First-principles data

[ωB97M-V//r2SCAN+rVV10 with a CCSD(T) cluster correction] hydrogen-covered silicon (111) surface, reaction Si3H8(g) + H* → SiH3* + Si2H6(g) (exchange with a surface group; the molecule's Si atom gives one of its own H atoms to the leaving group, and takes the surface's) at a surface Si atom, periodic surface cell, 1.15 nm² (remark: not checked against measurements; a higher saddle may lie on the way): activation barrier (from the adsorbed state) = 1.90 eV, transition-state energy (relative to the separated reactants) = 1.51 eV, reverse barrier (from the adsorbed products) = 2.13 eV, overall barrier (largest rise from any state to a later one, desorption included) = 1.90 eV